1. gaseous AlMe2(OSiH3), name: dimethyl(siloxo)aluminium: ωB97X-D3(BJ) zero-point energy 2.761 eV
2. copper dialuminide [I4/mcm, tetragonal], W on the Cu site (W$_{Cu}$): DFT-r2SCAN Bader charge of W -3.71 e, magnetic moment of W 0.0 μB, relaxation volume 10.7 Å³, shortest W-Cu distance 2.49 Å, shortest W-Al distance 2.60 Å
3. neutral Y atom interacting with a neutral Hf atom in vacuum, spin treatment: unrestricted, state: lowest found: scalar-relativistic LDA (remark: unlike r2SCAN's) net number of unpaired spins (1.6 Å apart) 1, net number of unpaired spins (2.4 Å apart) 1
4. reaction of H$_3$PO$_4$ with Ge(OH)F$_2$–OGe(OH)$_3$ (model compound for GeO$_2$) that cleaves the Ge–O linkage in aqueous solution, 3 added explicit waters, c(etchant) = 1 mol/L, along the associative path: PBE0-D3(BJ)/SMD//B3LYP-D4 (remark: this method missed its lab check; in ωB97M-V/SMD it lies below a neighboring minimum, so is no barrier from that side) Gibbs energy of the fourth transition state relative to the separated reactants (2 H transfers, 25 °C) -1.2 kJ/mol
5. amorphous indium gallium oxide (1:2 In:Ga) with one O replaced by N, O site, original bond lengths 1.84 Å (Ga), 2.11 Å (In), 2.19 Å (In): DD-PBE0 (remark: a learned potential made the glass; not checked against measurements, and a related check on crystals missed; one site in one model) reaction energy of filling the O vacancy (negative if favourable) (from ½N2, charge 0 when empty and -1 when filled, Fermi level at the conduction band minimum) -0.49 eV, reaction energy of filling the O vacancy (negative if favourable) (from ½N2, charge +2 when empty and -1 when filled, Fermi level at the conduction band minimum) -2.78 eV
6. a-InZnO (In:Zn = 1:1), In atom (bonded to 6 O; 3.94 Å from the defect) at an O vacancy holding one H (charge +1; as H on metal; the missing O was bonded to 1 In and 3 Zn; nearest metals Zn at 1.7 Å, In at 2.2 Å, Zn at 2.4 Å, Zn at 2.5 Å and In at 3.3 Å): LAK on r²SCAN geometries (remark: such values missed their lab check, which had only other elements; a learned potential made the glass; the sign means little, as η is near 1) quadrupole coupling C_Q of ¹¹⁵In -116 MHz
7. β-Si3N4(0001) with 6.0 NH2 and 6.0 NH per nm², etch step (*N)2(*NH)Si(NH2) + HF(g) + HF(g) → (*N)2(*NH)SiF + HF(g) + NH3(g) (HF replacing NH2, with a second HF as the proton's relay), 1.50 nm² cell: ωB97M-V//r²SCAN+rVV10 (remark: r2SCAN+rVV10 missed its lab check on barriers; a higher saddle may lie on the way; the saddle covers only a later part of the step) activation barrier (from an intermediate) 1.12 eV, transition-state energy (relative to the separated reactants) -0.30 eV
8. Pca2₁ ZrO$_2$ with 6.25% Ba on cation sites, compensated by vacancies on 3.12% of O sites, zero stress, single Zr$_{30}$Ba$_2$O$_{62}$ SQS, single domain, axis 1 ∥ long axis, axis 3 ∥ P (fluorite reference): r²SCAN+rVV10 (remark: not checked against measurements) elastic constant C11 335 GPa, elastic constant C22 309 GPa, elastic constant C33 322 GPa, elastic constant C23 102 GPa, elastic constant C13 98 GPa, elastic constant C12 122 GPa